At the scalar-relativistic CCSD(T) level, the V–Kr pair (neutral atoms, isolated) (most stable electronic state found, E = 0 for the dissociated atoms) (remark: not checked against measurements) shows a V(r = 0.9 Å) of 196.3 eV, a V(r = 1 Å) of 127.0 eV, a V(r = 1.1 Å) of 84.06 eV, a V(r = 1.2 Å) of 56.64 eV, a V(r = 1.3 Å) of 38.41 eV and a V(r = 1.4 Å) of 26.30 eV. According to LAK ΔSCF on r2SCAN geometries, an O atom (neighbours Ga at 1.91 Å (which has 3 O), Zn at 1.93 Å (4 O), Zn at 2.02 Å (3 O), Zn at 2.09 Å (4 O); 2.68 Å from the defect) at an O vacancy holding one H (charge -1; as H on metal; the missing O was bonded to 1 In, 1 Ga and 1 Zn; nearest metals In at 1.5 Å, Ga at 1.7 Å, Zn at 1.9 Å, Zn at 3.4 Å and Zn at 3.4 Å) in amorphous InGaZnO4 of low density (5.24 g/cm³) (remark: not checked against measurements; a learned potential made the glass; metals trap two of the electrons, and in HSE06 such forms are almost never as stable as charge +1; without the cell's charged background, about 0.2 eV higher per unit of positive charge) has an O 1s XPS binding energy shift vs. the mean over O atoms in the defect-free film of -0.01 eV.